First-principles data

Formula & Case & Method & Remark & Equilibrium charge state for E$_F$ = E$_{VBM}$ of a-InGaZn$_4$O$_7$ [e] & Most stable charge state when E$_F$ lies at the CBM of a-InGaZn$_4$O$_7$ [e] \\
\hline
interstitial Cl near the interface of amorphous HfO2 on amorphous InGaZn4O7 & 3.2 Å into the amorphous InGaZn4O7 from interface 2, bonded to 3 Hf + 1 In + 1 Zn at charge +3, bonded to 2 Zn at charge -1 & TASK & one site in one model; shallow levels aren't counted & 1 & -1 \\
substitutional Zn on an Al site near the amorphous Al$_2$O$_3$/amorphous InGaZn$_4$O$_7$ interface & within a-Al$_2$O$_3$, 0.9 Å beyond interface 2, first shell of 5 O & HISS & one site in one model; shallow levels aren't counted & 1 & -1 \\